* La2Rh3IrSi4 in P-4m2: r2SCAN g(EF) 0.64 per eV per atom
* Au2SnBi in R3m: r2SCAN+rVV10 g(EF) 0.43 per eV per atom
* SnZrNa2Se4 in P2/m, no. 10: r2SCAN+rVV10 g(EF) 0.082 per eV per atom
* In2HfSc9 in P4/mmm, no. 123: r2SCAN g(EF) 0.74 per eV per atom
* Zn6RhTi in P-6m2, no. 187: r2SCAN g(EF) 0.38 per eV per atom
* IrGaCaO6 in P-31c, no. 163: r2SCAN g(EF) 0.38 per eV per atom
* Pd6Mg3Sc in P21/m, no. 11: r2SCAN g(EF) 0.26 per eV per atom
* RuMnTiGe in I-4m2, no. 119: r2SCAN g(EF) 0.29 per eV per atom
* In5Zn in C2/m, no. 12: r2SCAN g(EF) 0.42 per eV per atom
* Ca4CuGa3 in Pmm2: r2SCAN g(EF) 0.56 per eV per atom
* Co4ErB4 in P42/nmc, no. 137: r2SCAN g(EF) 0.34 per eV per atom
* Fe5SrBa4O15 in P4/mmm, no. 123: r2SCAN+U g(EF) 0.16 per eV per atom
* CaNi3Al2 in P6/mmm: r2SCAN g(EF) 0.29 per eV per atom
* PdRuSc2C in P4/mmm, no. 123: r2SCAN g(EF) 0.48 per eV per atom
* GaNi3Y3 in Cmcm, no. 63: r2SCAN g(EF) 0.72 per eV per atom
* AlGa7Sr2 in P-4m2, no. 115: r2SCAN g(EF) 0.18 per eV per atom
* Sc9Te2 in Cmc21, no. 36: r2SCAN g(EF) 0.69 per eV per atom
* Ba2FeCmO6 in Fm-3m, no. 225: r2SCAN+U g(EF) 0.18 per eV per atom
* Zn9Ir2Sr in I41/amd, no. 141: r2SCAN g(EF) 0.37 per eV per atom
* Sc6Ru5Au in Immm: r2SCAN g(EF) 0.55 per eV per atom
* AgMnF5 in P-1: r2SCAN+U g(EF) 0.21 per eV per atom
* RhTi4C2S in P-6m2, no. 187: r2SCAN g(EF) 0.27 per eV per atom
* Pu3GeC in P63/mmc, no. 194: r2SCAN g(EF) 0.93 per eV per atom
* Zn15Ag2Ca2 in R-3m, no. 166: r2SCAN g(EF) 0.30 per eV per atom
* Sn8AgLa4 in Pmm2, no. 25: r2SCAN g(EF) 0.43 per eV per atom
* NbMn4In in F-43m: r2SCAN g(EF) 0.87 per eV per atom
* AuIrB in Fddd, no. 70: r2SCAN g(EF) 0.18 per eV per atom
* Heusler Fe2TiSn in Fm-3m: r2SCAN g(EF) 0.55 per eV per atom
* Mn3Cu3Te8 in R-3m, no. 166: r2SCAN g(EF) 0.57 per eV per atom
* AlAuAg2 in C2/m, no. 12: r2SCAN g(EF) 0.24 per eV per atom
* Ga3Ni4Ti in P4/mmm, no. 123: r2SCAN g(EF) 0.54 per eV per atom
* CrRh6Ga in P4/mmm: r2SCAN g(EF) 0.83 per eV per atom